* Ta7Cu6 (R-3m), Hf substituting for Ta (12-fold site), 1 in 28: HSEsol mean density of states in a window of roughly ±0.4 eV centred on EF 0.544 states/eV per atom
* Mg3ZnGa4 (Immm): HSE06 theoretical band gap 0.00 eV
* PdRh7 (Fm-3m, #225), substitutional Zn impurity at the Pd site, 1 out of 4: r2SCAN unit-cell edge length a 7.628 angstrom, doped-site bond distance d_avg, averaged over the 12 nearest neighbours 2.678 angstrom, atomic volume change ΔΩ/Ω0 -0.293 %
* CdMgS2 (P3m1, #156), neutral Mg-on-Cd antisite (site 1 of 2), 32-atom host supercell: r2SCAN0 theoretical widest gap in the density of states around EF 3.990 eV, theoretical highest occupied to lowest unoccupied eigenvalue gap 3.990 eV